With r2SCAN, we obtain for RuCa3 in Pnma an electrons per atom (filled shells, Ru 4d) of 8.4 and a band centre from the Fermi level (filled shells, Ru 4d) of -0.92 eV.
Calculations on ZnRhNi2N in P4/mmm with r2SCAN yield an electrons per atom (filled shells, N 2p) of 4.2 and a band centre from the Fermi level (filled shells, N 2p) of -7.03 eV.
Calculations on PdYGe2 in Cmcm with r2SCAN yield an electrons per atom (filled shells, Y 4d) of 2.0, a band centre from the Fermi level (filled shells, Y 4d) of -2.60 eV, an electrons per atom (filled shells, Pd 4d) of 9.2, a band centre from the Fermi level (filled shells, Pd 4d) of -3.95 eV, an electrons per atom (filled shells, Ge 4s) of 1.4 and a band centre from the Fermi level (filled shells, Ge 4s) of -9.00 eV.
Calculations on VAl8 in I4/mmm with r2SCAN yield an electrons per atom (filled shells, V 3d) of 4.1, a band centre from the Fermi level (filled shells, V 3d) of -1.66 eV, an electrons per atom (filled shells, Al 3p) of 2.1 and a band centre from the Fermi level (filled shells, Al 3p) of -4.30 eV.
With r2SCAN, we obtain for Pa2GeSbH2 in P-3m1 an electrons per atom (filled shells, Pa 6d) of 3.0, an electrons per atom (filled shells, Pa 5f) of 1.6, a band centre from the valence band top (filled shells, Pa 5f) of -1.27 eV, an electrons per atom (filled shells, Ge 4s) of 1.2, a band centre from the valence band top (filled shells, Ge 4s) of -8.12 eV and an electrons per atom (filled shells, Ge 4p) of 2.6.
Calculations on C9H14ClN3O3 in P2_1 with r2SCAN+rVV10 yield an electrons per atom (filled shells, C 2p) of 2.5, a band centre from the valence band top (filled shells, C 2p) of -5.17 eV, an electrons per atom (filled shells, H 1s) of 0.6, a band centre from the valence band top (filled shells, H 1s) of -5.57 eV, an electrons per atom (filled shells, O 2p) of 4.6 and a band centre from the valence band top (filled shells, O 2p) of -3.39 eV.
Calculations on IrRhTaTi in I-4m2 with r2SCAN yield an electrons per atom (filled shells, Ir 5d) of 7.9 and a band centre from the Fermi level (filled shells, Ir 5d) of -3.60 eV.
Calculations on CdZnS2 in P-4m2 with r2SCAN yield an electrons per atom (filled shells, Cd 4d) of 10, a band centre from the valence band top (filled shells, Cd 4d) of -7.69 eV, an electrons per atom (filled shells, Zn 3d) of 10, a band centre from the valence band top (filled shells, Zn 3d) of -6.06 eV, an electrons per atom (filled shells, S 3p) of 5.2 and a band centre from the valence band top (filled shells, S 3p) of -2.30 eV.
With r2SCAN, we obtain for CuAgZnGa in P4mm an electrons per atom (filled shells, Ga 4s) of 1.2, a band centre from the Fermi level (filled shells, Ga 4s) of -6.88 eV, an electrons per atom (filled shells, Ga 4p) of 2.6 and a band centre from the Fermi level (filled shells, Ga 4p) of -4.28 eV.
Calculations on NpOAt in P4/nmm with r2SCAN+rVV10 yield an electrons per atom (filled shells, Np 6d) of 1.4, a band centre from the valence band top (filled shells, Np 6d) of -4.82 eV, an electrons per atom (filled shells, Np 5f) of 4.2, a band centre from the valence band top (filled shells, Np 5f) of -0.39 eV, an electrons per atom (filled shells, O 2p) of 4.7 and a band centre from the valence band top (filled shells, O 2p) of -5.24 eV.
With r2SCAN, we obtain for PdCu3Au4 in P4/mmm an electrons per atom (filled shells, Pd 4d) of 9.5, a band centre from the Fermi level (filled shells, Pd 4d) of -2.16 eV, an electrons per atom (filled shells, Cu 3d) of 9.8, a band centre from the Fermi level (filled shells, Cu 3d) of -2.49 eV, an electrons per atom (filled shells, Au 5d) of 9.7 and a band centre from the Fermi level (filled shells, Au 5d) of -4.62 eV.
With r2SCAN+rVV10, we obtain for Bi2GaLa7N2 in I4/mmm an electrons per atom (filled shells, La 5d) of 1.9, a band centre from the Fermi level (filled shells, La 5d) of -2.08 eV, an electrons per atom (filled shells, La 4f) of 0.2, a band centre from the Fermi level (filled shells, La 4f) of -2.03 eV, an electrons per atom (filled shells, Ga 4s) of 1.2 and a band centre from the Fermi level (filled shells, Ga 4s) of -5.80 eV.
Calculations on Fe4Y3SrO12 in Pm with r2SCAN+U yield an electrons per atom (filled shells, Y 4d) of 1.2, a band centre from the Fermi level (filled shells, Y 4d) of -3.41 eV, an electrons per atom (filled shells, Fe 3d) of 5.7, a band centre from the Fermi level (filled shells, Fe 3d) of -5.93 eV, an electrons per atom (filled shells, O 2p) of 5.1 and a band centre from the Fermi level (filled shells, O 2p) of -2.87 eV.
Calculations on ordered BaIrSn0.5Si0.5 in P4mm with r2SCAN+rVV10 yield an electrons per atom (filled shells, Sn 5p) of 3.2, a band centre from the Fermi level (filled shells, Sn 5p) of -3.01 eV, an electrons per atom (filled shells, Si 3p) of 3.1 and a band centre from the Fermi level (filled shells, Si 3p) of -3.45 eV.
Calculations on C2H8N4O4S2 in P-1 with r2SCAN+rVV10 yield an electrons per atom (filled shells, N 2p) of 3.8, a band centre from the valence band top (filled shells, N 2p) of -6.10 eV, an electrons per atom (filled shells, S 3p) of 2.8 and a band centre from the valence band top (filled shells, S 3p) of -2.63 eV.
Calculations on C12H12N2O6 in P-1 with r2SCAN+rVV10 yield an electrons per atom (filled shells, C 2p) of 2.5, a band centre from the valence band top (filled shells, C 2p) of -5.34 eV, an electrons per atom (filled shells, H 1s) of 0.6, a band centre from the valence band top (filled shells, H 1s) of -6.61 eV, an electrons per atom (filled shells, O 2p) of 4.6 and a band centre from the valence band top (filled shells, O 2p) of -3.92 eV.